Simulation summary

At the HSE06 on r2SCAN geometries level, an In atom (bonded to 6 O; 3.99 Å from the defect) at an O vacancy holding one H (charge +1; as H on metal; the missing O was bonded to 2 Ga and 2 Zn; nearest metals Zn at 1.6 Å, Zn at 2.2 Å, Ga at 2.3 Å, Ga at 2.6 Å and Ga at 3.5 Å) in amorphous InGaZnO4 (cooled at 3 K/ps) (remark: such values missed their lab check, which had only other elements; a learned potential made the glass) shows an indium-115 quadrupolar coupling C_Q of 231 MHz. At the r2SCAN-D4//ωB97X-D3(BJ) level, the electron-induced loss of a singly charged bromine cation from gas-phase SnBr3I leaving neutral SnBr2I and 2 free electrons (remark: not checked against measurements) shows a minimum energy thermochemically required for the reaction at 0 K of 14.67 eV. At the DD-r2SCAN level, a vacancy of O next to a vacancy of Si in α-quartz SiO2 (space group P3221) (net spin 0 μB at charge +2 and 1 μB at charge +1, in a metastable form at charge +1) (remark: one charge is never the lowest (negative U); such values missed their lab check) shows an energy released on relaxing charge state +2 from the equilibrium geometry of charge state +1 to its own of 2.21 eV, a Huang–Rhys factor on the q = +2 potential energy surface, starting from the q = +1 structure of 56, an effective mode energy in charge state +2, one-dimensional +2/+1 configuration coordinate of 35 meV, an energy released on relaxing charge state +1 from the equilibrium geometry of charge state +2 to its own of 2.96 eV, a Huang–Rhys factor on the q = +1 potential energy surface, starting from the q = +2 structure of 56 and an effective mode energy in charge state +1, one-dimensional +2/+1 configuration coordinate of 50 meV. At the ωB97X-D3(BJ) level, gaseous Mn(OH)2⁺ (quintet, cation of: dihydroxomanganese) shows a zero-point vibrational energy of 0.693 eV, a lowest harmonic wavenumber ν̃_min of 156 cm-1 and a highest harmonic frequency ω_max of 3839 cm-1. According to RPBE on rescaled rev-vdW-DF2 geometries, the Hf_Rh substitutional defect 3.3 Å beneath the Si-terminated MnP-type RhSi(011) surface (lattice parameters b < a < c) (remark: the same calculation in rev-vdW-DF2 missed its lab check on pure metals) has a substitution energy of Hf for Rh relative to bulk Hf and bulk Rh of 1.15 eV. According to G₀W₀@r2SCAN + r2SCAN relaxation energies, sulfur on the oxygen site (SO) in polar orthorhombic zirconia (substitutional site 4a, first coordination shell 3 × Zr and 1 × O, average site-to-neighbour distance 2.23 Å) (remark: an unsure finite-size correction; the host's gap may be too narrow; not converged with the cell's size; not checked against measurements) has a (4+/2+) defect level above the top of the valence band of 1.30 eV. At the RPBE ΔSCF on r2SCAN+rVV10 geometries level, a Cl atom (in Cl2Si; bonded to Si, and to Ir of the surface) of reacted Si2Cl6 (split into Cl2Si (on Ir), Cl3Si (on Ir) and Cl (on Ir)) on adsorbate-free Ir (111) facet (surface coverage 0.98 nm⁻²) (remark: not checked against measurements; other products may be lower) shows a Cl 2p3/2 BE shift (after adding the work function of the surface without adsorbates, reference: Cl attached to Si in Si2Cl6 vapor) of -2.20 eV. According to r2SCAN+rVV10, Nd-substituted m-phase Hf0.5Zr0.5O2 (P21/c) with a Nd cation fraction of 12.5% and a compensating O-vacancy fraction of 3.12% (fully relaxed Hf14Zr14Nd4O62 supercell, one special quasi-random structure) (remark: not checked against measurements; 4f levels left out) has a calculated VBM–CBM gap (counting any defect levels) of 4.1 eV. At the r2SCAN+rVV10 level, initially bare Cu(100), after adsorbing 11.8 I per nm² (1.01 nm² cell) (remark: a rebuilt layer, which a real surface needn't reach) shows a mean QTAIM (Bader) atomic charge of added I bonded to 4 Cu of -0.24 e and an average I–Cu bond length of added I bonded to 4 Cu of 2.684 angstrom. According to B3LYP-D4/C-PCM, the first transition state in the aqueous cleavage of the Si-Si bond of Si(SiH3)(NH2)(OH)-SiH3 (a cluster model of silicon with nitrogen) by OH⁻ (3 further explicit waters, etchant at 1 mol/L, associative path; at this point: Si-O forms) has a r(Si–Si_leaving) of 2.381 angstrom, an unsigned wavenumber of the imaginary mode of 152 cm-1, a r(Si–O, forming) of 2.411 angstrom and an angle between the incoming and leaving groups at the reaction center of 176 degrees. According to HSE06, LuPd2Si2 (space group I4/mmm) (r2SCAN structure) has a (ρ₀λ)_a, constant mean free path of 14.7 ×10⁻¹⁶ Ω m², a c-axis ρ₀λ figure of merit in the constant-mean-free-path approximation of 7.52 ×10⁻¹⁶ Ω m² and a product of bulk resistivity and electron mean free path ρ0λ (constant λ, conductivity averaged over directions) of 11.1 ×10⁻¹⁶ Ω m². According to rev-vdW-DF2, Mo(cyclo[CCHCHCHCHCH])(C6H6)/Mo(111) has a net Bader charge of the adsorbate of -1.65 e, a work function shift on adsorption at 1 adsorbate per 1.55 nm² of -0.50 eV and a wavenumber of the stiffest harmonic adsorbate mode of 3090 cm-1. According to r2SCAN + SOC, scandium monogermanide (ScGe) (space group Cmcm) (remark: not checked against measurements) has an areal ballistic conductance for transport normal to the (001) plane of 0.778 ×10¹⁵ S/m², an areal ballistic conductance for transport normal to the (100) plane of 0.231 ×10¹⁵ S/m², an areal ballistic conductance for transport normal to the (010) plane of 0.315 ×10¹⁵ S/m², an areal ballistic conductance for transport normal to the (110) plane of 0.253 ×10¹⁵ S/m², an areal ballistic conductance for transport normal to the (101) plane of 0.579 ×10¹⁵ S/m² and an areal ballistic conductance for transport normal to the (011) plane of 0.731 ×10¹⁵ S/m². At the LDA level, SrTiO3 in the perovskite structure with 4 La and 4 Ga substituting for Sr and Ti, respectively, per 8 f.u. (single SQS, zero stress, space group P1, pseudocubic axes with a ≤ b ≤ c) (remark: the same calculation in PBEsol on the r2SCAN+rVV10 structure missed its lab check) shows a high-frequency dielectric constant along a of 5.41, a relative permittivity at optical frequencies for E ∥ b of 5.40 and a c-axis electronic dielectric constant of 5.49. At the r2SCAN+rVV10 level, TiCl4 on fluorinated α-Al2O3(1-102) with a terminal F coverage of 8.2 nm⁻² and a bridging F coverage of 8.2 nm⁻² (coverage 0.82 × 10¹⁴ cm⁻², molecular state) (remark: the surface is metastable, as it has a lower form; at best metastable, as a reacted form is lower in r2SCAN+rVV10; a bond of the surface opens) shows a net Bader charge of the adsorbate of 0.02 e and a vacuum level shift upon adsorption of -1.45 eV. According to r2SCAN, ruthenium (Ru) (space group P6_3/mmc) ([1-100] shear on (0001) at fixed hydrostatic p = 8 GPa, other σij relaxed, σ and ε taken with respect to the unsheared state at p) has a Cauchy shear stress at 1.4% shear strain of 2.98 GPa, a Cauchy shear stress at 3.5% shear strain of 7.35 GPa, a Cauchy shear stress at 7% shear strain of 13.9 GPa, a Cauchy shear stress at 10.5% shear strain of 18.2 GPa, a Cauchy shear stress at 12.2% shear strain of 19.2 GPa and a Cauchy shear stress at 14% shear strain of 19.0 GPa.